First-principles data

Crystal  Space group  System  Functional  Remark  Average electron effective mass [mₑ]
Zn2SnSiO6  R3  -  vdW-DF  -  0.22
Al₆Te₂Se₃S  P3m1  -  rev-vdW-DF2  -  0.41
C₁₈H₄F₄N₄S₄  P1̄  under an applied pressure of 4.5 GPa  r2SCAN+rVV10  -  1.37
benzene chromium tricarbonyl (C₉H₆CrO₃)  P2₁/m  under an applied pressure of 3 GPa  rVV10  -  2.16
PtSrO₃  P6₃22  -  HSE06  doubtful  1.71
Ba₃GeS₄  P4/mmm  -  TASK  -  0.29
Ge₂N₂O  Cmc2₁  sheared by +3.38% between the [100] and [010] axes  LDA  -  0.32
Al₄InAs₄Sb  I4̄m2  (001) in-plane biaxial strain of +1.6%  LAK  -  0.18